Calculated properties

Q: What does PET-OMat-S (machine-learned potential) give for ordered InP0.8Sb0.2 (R3m) (remark: without LO-TO splitting)?
A: The highest phonon wavenumber at q = 0 (without LO–TO splitting) is 308 1/cm.

Q: What does PET-OMAD-S (machine-learned potential) give for In2Ga5 (R-3m) (remark: without LO-TO splitting)?
A: The highest phonon wavenumber at q = 0 (without LO–TO splitting) is 147 1/cm.

Task: estimate the HSE result for BaZnHgGa2 (Imm2) (remark: without LO-TO splitting).
Answer: highest phonon wavenumber at q = 0 (without LO–TO splitting) 173 1/cm

Q: What does GGA-PBEsol give for CdCr2GeO6 (R3) (remark: without LO-TO splitting)?
A: The highest phonon wavenumber at q = 0 (without LO–TO splitting) is 631 1/cm.